Formula	Case	Theory	Remark	Result
2H-molybdenum disulfide	Ga_Mo center, best-case growth conditions for incorporation, μ_Ga = -2.04 eV and μ_Mo = -2.97 eV with the elemental standard states as zero	r²SCAN+rVV10 with HSE06 band edges	a lower state may be missing; not checked against measurements	formation energy in the -2 charge state with the Fermi level at the valence band maximum 5.23 eV; formation energy in the -3 charge state with the Fermi level at the valence band maximum 6.67 eV
the gas-phase dissociative electron attachment e⁻ + SnH3Br → SnH3 + Br⁻	-	PBE0-D3(BJ)//ωB97X-D3(BJ)	not checked against measurements	minimum energy thermochemically required for the reaction at 0 K 0.13 eV
zinc-blende aluminum antimonide	C_Al center	HSE06	spin-orbit coupling matters here, and is left out; this method missed its lab check	(0/+) defect level above the top of the valence band 0.73 eV; (0/+) defect level below the bottom of the conduction band 1.03 eV; (−/0) defect level above the top of the valence band 1.10 eV; (−/0) defect level below the bottom of the conduction band 0.66 eV
Nb monomer on Nb(110)	-	r²SCAN+rVV10	functionals disagree on its spin	minimum adatom–Nb distance in the ground-state adsorption geometry 2.52 angstrom; vertical distance above the outermost atom of the clean surface, at the minimum-energy site 1.79 angstrom; net Bader charge at the lowest-energy adsorption site -0.10 e; unsigned Hirshfeld spin moment of the adatom in its ground-state adsorption site 1.05 μ_B
MIM structure with a monoclinic HfO2(010) dielectric, TiN(001) electrodes and 3.7 × 10¹⁴ cm⁻² of excess O	O atom (bonded to 1 Mg at 1.96 Å and 2 Hf at 1.96 to 2.06 Å; bonded to the added Mg; 4.2 Å into the monoclinic HfO2(010) from the electrode's outer plane) at Mg on Hf's site (3.2 Å into the monoclinic HfO2(010) from the electrode's outer plane) in a stack	r2SCAN	one small model of the interface	Bader partial charge q of oxygen (ground state) -1.36 e; increase in electron population on the core-hole atom from states within about 1 eV of the Fermi energy 0.00
H-transfer step from adsorbed CH2C(CH)O to the Rh(111) surface, CH2C(CH)O* → CH2C(C)O* + H*	-	RPBE//rev-vdW-DF2	-	activation energy from the adsorbed reactant 0.23 eV
hexagonal lanthanum oxide	Zr_La center, using elemental reference phases for the atomic chemical potentials	rev-vdW-DF2 with HSE06 band edges	a lower state may be missing; not checked against measurements	defect formation energy at mid-gap 0.06 eV; equilibrium charge state for a mid-gap Fermi level 1 e
ScH2 + H⁻ channel of DEA to gaseous ScH3	-	B2GP-PLYP-D3(BJ)//ωB97X-D3(BJ)	not checked against measurements	minimum energy thermochemically required for the reaction at 0 K 2.44 eV